| Crystal | Space group | Case | Method | Remark | Smallest first-neighbour distance of oxygen [Å] | Distance from O to its farthest first-shell neighbor [Å] |
|---|---|---|---|---|---|---|
| SiO2 (silica) | P2_1/c | - | r²SCAN | - | 1.609 | 1.614 |
| NaZnAsO4 (sodium zinc arsenate) | I-4 | +2% uniaxial strain along [100] | r²SCAN | doubtful: two programs disagree under PBEsol | 1.692 | 1.695 |
| MgGeO3 (magnesium metagermanate) | P2_1/m | - | HSE06+D3 | - | 1.716 | 1.775 |
| Sn3O4 (tritin tetroxide) | P2_1/c | - | r2SCAN+rVV10 | - | 2.062 | 2.109 |